First-principles data

* TiSnO4 (I41md), hole carriers: r2SCAN with spin–orbit coupling (S²σ/τ)_max at T = 300 K 5.5 ×10¹⁰ W/(m K² s), (S²σ/τ)_max at T = 600 K 14 ×10¹⁰ W/(m K² s), (S²σ/τ)_max at T = 900 K 25 ×10¹⁰ W/(m K² s)
* NaPb2IO6 (P21/c), conduction electrons: r2SCAN with spin–orbit coupling maximum S²σ/τ at 300 K for abs(S) ≥ 100 μV/K 4.1 ×10¹⁰ W/(m K² s)
* TbAsO4 (I41/amd), holes: HSE (S²σ/τ)_max at T = 300 K 33 ×10¹⁰ W/(m K² s), (S²σ/τ)_max at T = 600 K 58 ×10¹⁰ W/(m K² s), (S²σ/τ)_max at T = 900 K 66 ×10¹⁰ W/(m K² s)
* AuSiP (R3m), conduction electrons: r2SCAN with spin–orbit coupling (remark: The undoped crystal's own electrons and holes change the coefficient by 10 μV/K or more up to 10¹⁸ per cm³ at 900 K, and the second set's often at heavier doping and lower temperature too. Those values hang on the gap, and on giving electrons and holes the same relaxation time. r2SCAN usually makes a gap too narrow. HSE06 gives these bands a gap of 1.34 eV) (S²σ/τ)_max at T = 300 K 9.5 ×10¹⁰ W/(m K² s), (S²σ/τ)_max at T = 600 K 29 ×10¹⁰ W/(m K² s), (S²σ/τ)_max at T = 900 K 55 ×10¹⁰ W/(m K² s)
* Rh2O3(II)-type Al2O3, conduction electrons: r2SCAN with spin–orbit coupling (S²σ/τ)_max at T = 300 K 2.6 ×10¹⁰ W/(m K² s), (S²σ/τ)_max at T = 600 K 7.1 ×10¹⁰ W/(m K² s), (S²σ/τ)_max at T = 900 K 13 ×10¹⁰ W/(m K² s)
* ZnBeTe2 (I-42d), hole carriers: r2SCAN with spin–orbit coupling (S²σ/τ)_max at T = 300 K 5.7 ×10¹⁰ W/(m K² s), (S²σ/τ)_max at T = 600 K 16 ×10¹⁰ W/(m K² s), (S²σ/τ)_max at T = 900 K 32 ×10¹⁰ W/(m K² s)
* Pb2O3 (P21/c), hole carriers: r2SCAN with spin–orbit coupling (remark: The undoped crystal's own electrons and holes change the coefficient by 10 μV/K or more up to 10¹⁸ per cm³ at 900 K, and the second set's often at heavier doping and lower temperature too. Those values hang on the gap, and on giving electrons and holes the same relaxation time. r2SCAN usually makes a gap too narrow. HSE06 gives these bands a gap of 1.97 eV) (S²σ/τ)_max at T = 300 K 12 ×10¹⁰ W/(m K² s), (S²σ/τ)_max at T = 600 K 21 ×10¹⁰ W/(m K² s), (S²σ/τ)_max at T = 900 K 25 ×10¹⁰ W/(m K² s)
* BaNiC2 (Amm2), hole carriers: r2SCAN with spin–orbit coupling (remark: The undoped crystal's own electrons and holes change the coefficient by 10 μV/K or more up to 10¹⁸ per cm³ at 300 K, up to 10²⁰ at 600 K and up to 10²⁰ at 900 K, and the second set's often at heavier doping and lower temperature too. Those values, of which some even have their sign reversed, hang on the gap, and on giving electrons and holes the same relaxation time. r2SCAN usually makes a gap too narrow. HSE06 gives these bands a gap of 0.77 eV) (S²σ/τ)_max at T = 300 K 9.7 ×10¹⁰ W/(m K² s), (S²σ/τ)_max at T = 600 K 29 ×10¹⁰ W/(m K² s), (S²σ/τ)_max at T = 900 K 47 ×10¹⁰ W/(m K² s)
* TbPdAs (Pnma), hole carriers: r2SCAN with spin–orbit coupling (remark: The undoped crystal's own electrons and holes change the coefficient by 10 μV/K or more up to 10¹⁹ per cm³ at 300 K, up to 10²⁰ at 600 K and up to 10²⁰ at 900 K, and the second set's often at heavier doping and lower temperature too. Those values, of which some even have their sign reversed, hang on the overlap, and on giving electrons and holes the same relaxation time. r2SCAN can close a real gap. In the DFT code and without spin-orbit coupling, HSE06 gives these bands no gap) (S²σ/τ)_max at T = 300 K 4.9 ×10¹⁰ W/(m K² s), (S²σ/τ)_max at T = 600 K 6.7 ×10¹⁰ W/(m K² s), (S²σ/τ)_max at T = 900 K 11 ×10¹⁰ W/(m K² s)
* Ba2PtO3 (Immm), conduction electrons: r2SCAN with spin–orbit coupling (remark: The undoped crystal's own electrons and holes change the coefficient by 10 μV/K or more up to 10¹⁹ per cm³ at 600 K and up to 10²⁰ at 900 K, and the second set's often at heavier doping and lower temperature too. Those values hang on the gap, and on giving electrons and holes the same relaxation time. r2SCAN usually makes a gap too narrow. HSE06 gives these bands a gap of 1.71 eV) (S²σ/τ)_max at T = 300 K 29 ×10¹⁰ W/(m K² s), (S²σ/τ)_max at T = 600 K 64 ×10¹⁰ W/(m K² s), (S²σ/τ)_max at T = 900 K 91 ×10¹⁰ W/(m K² s)
* Ag2SeF6 (C2/m), electrons: r2SCAN with spin–orbit coupling maximum S²σ/τ at 300 K for abs(S) ≥ 100 μV/K 15 ×10¹⁰ W/(m K² s)
* kesterite Cu2ZnSnSe4 (I-4), conduction electrons: HSE06 with spin–orbit coupling maximum S²σ/τ at 300 K for abs(S) ≥ 100 μV/K 1.2 ×10¹⁰ W/(m K² s), maximum S²σ/τ at 600 K for abs(S) ≥ 100 μV/K 4.4 ×10¹⁰ W/(m K² s), maximum S²σ/τ at 900 K for abs(S) ≥ 100 μV/K 22 ×10¹⁰ W/(m K² s)